Computed values

In4BSb5 [Cm, no. 8], cadmium at the indium position (site 1 of 2), 1 in every 12 substituted
functional: r²SCAN
substitution energy: 0.48 eV

LaScRhSi2 [I-4m2, no. 119], tin at the silicon position, 1 in every 10 substituted
functional: PET-MAD-S 1.6 (machine-learned potential)
substitution energy: 0.39 eV

NiAs-type CoSb [P63/mmc, no. 194], gallium at the antimony position, 1 in every 16 substituted
functional: HSE
substitution energy: 0.49 eV

InAlBi2 [I-42d, no. 122], zinc at the indium position, 1 in every 8 substituted
functional: vdW-DF3-opt2
remark: doubtful: it includes the strain energy of another functional's geometry
substitution energy: 0.28 eV

Ba3ZrRu2O9 [P63/mmc, no. 194], lead at the ruthenium position, 1 in every 4 substituted
functional: GGA-PBEsol
substitution energy: 1.77 eV

Hf3Ta2NbC6 [P-3m1, no. 164], lead at the hafnium position (site 2 of 2), 1 in every 9 substituted
functional: r²SCAN
substitution energy: 8.53 eV

BaMgPdAl [R3m, no. 160], gallium at the aluminum position, 1 in every 8 substituted
functional: HSE
remark: doubtful: it includes the strain energy of another functional's geometry
substitution energy: -0.22 eV

Mg2GaSbN4 [Pmn21, no. 31], lead at the gallium position, 1 in every 4 substituted
functional: PET-OMat-S (machine-learned potential)
substitution energy: 3.09 eV

ScPt2Si2 [P4/nmm], Sn substituting for Si (4-fold site), 1 in 16
functional: GGA-PBEsol
substitution energy: 1.16 eV

Mg5Pd4Sn [P4/mmm, no. 123], calcium at the magnesium position (site 3 of 3), 1 in every 20 substituted
functional: r²SCAN
substitution energy: -0.23 eV

In2Al3BAs6 [Cm, no. 8], gallium at the indium position (site 2 of 2), 1 in every 6 substituted
functional: HSE
remark: doubtful: it includes the strain energy of another functional's geometry
substitution energy: -0.42 eV

Ti4VC2N3 [R3m, no. 160], oxygen at the nitrogen position (site 3 of 3), 1 in every 12 substituted
functional: HSE
remark: doubtful: it includes the strain energy of another functional's geometry
substitution energy: -2.17 eV

Ti2Ag [I4/mmm, no. 139], lead at the silver position, 1 in every 9 substituted
functional: LDA
remark: doubtful: it includes the strain energy of another functional's geometry
substitution energy: 0.14 eV

InGa3PSb3 [R3m, no. 160], germanium at the gallium position, 1 in every 12 substituted
functional: PBEsol+D3(BJ)
remark: doubtful: it includes the strain energy of another functional's geometry
substitution energy: 1.00 eV

Rh3NiZn4 [P4/mmm, no. 123], gold at the nickel position, 1 in every 4 substituted
functional: r²SCAN
substitution energy: 0.00 eV

VW5Mo6 [Immm], Nb substituting for Mo (next to 2 V and 6 W), 1 in 12
functional: r²SCAN
substitution energy: -0.05 eV

NbMoS3Se [P1, no. 1], iodine at the selenium position, 1 in every 6 substituted
functional: rev-vdW-DF2
remark: doubtful: it includes the strain energy of another functional's geometry
substitution energy: 0.04 eV

Ta2WSe4Te2 [P3m1, no. 156], phosphorus at the tellurium position (site 1 of 2), 1 in every 8 substituted
functional: r²SCAN
remark: doubtful: it includes the strain energy of another functional's geometry
substitution energy: 0.20 eV

Pt2B [P63/mmc], In substituting for Pt, 1 in 16
functional: MACE-MPA-0 (machine-learned potential)
substitution energy: 0.23 eV

CdF2 [P42/mnm, no. 136], zinc at the cadmium position, 1 in every 8 substituted
functional: GGA-PBEsol
substitution energy: -0.33 eV

TaPt9Ga2 [P4/mmm, no. 123], cadmium at the gallium position, 1 in every 8 substituted
functional: HSE
remark: doubtful: it includes the strain energy of another functional's geometry
substitution energy: 1.01 eV

Zr2Se [P63/mmc], S substituting for Se, 1 in 8
functional: PET-OMat-S (machine-learned potential)
substitution energy: -0.48 eV

NbMo2Se4Te2, bismuth at the molybdenum position (next to 6 Se) in a sheet, 1 in every 6 substituted
functional: N12
remark: doubtful: it includes the strain energy of another functional's geometry
substitution energy: 3.64 eV

MgZr2 [C2/m, no. 12], scandium at the zirconium position, 1 in every 24 substituted
functional: MACE-MPA-0 (machine-learned potential)
substitution energy: -0.16 eV

TaPtS2Se2 [P3m1, no. 156], iron at the tantalum position, 1 in every 4 substituted
functional: HSE
remark: doubtful: it includes the strain energy of another functional's geometry
substitution energy: 2.30 eV

infinite-layer CaCuO2, tantalum at the copper position, 1 in every 8 substituted
functional: HSE
remark: doubtful: it includes the strain energy of another functional's geometry
substitution energy: -4.15 eV

anti-ReO3-type Na3N, phosphorus at the nitrogen position, 1 in every 8 substituted
functional: r²SCAN
remark: doubtful
substitution energy: -1.51 eV

Pb8Se5Te3 [C2/m], S substituting for Te (site 1 of 2), 1 in 9
functional: PET-MAD-S 1.6 (machine-learned potential)
substitution energy: -0.22 eV

PtZn3 [Pm-3m, no. 221], copper at the platinum position, 1 in every 8 substituted
functional: r²SCAN
remark: doubtful
substitution energy: 1.46 eV

beta-GaSe, platinum at the gallium position, 1 in every 16 substituted
functional: LDA
remark: doubtful: it includes the strain energy of another functional's geometry
substitution energy: 2.21 eV

CaScCuS3 [Cmcm, no. 63], strontium at the scandium position, 1 in every 6 substituted
functional: GGA-PBEsol
substitution energy: 1.63 eV

H2MnPO5 [C2/c, no. 15], sulfur at the oxygen position (next to 1 P), 1 in every 20 substituted
functional: HSE
remark: not the ground state
substitution energy: 3.43 eV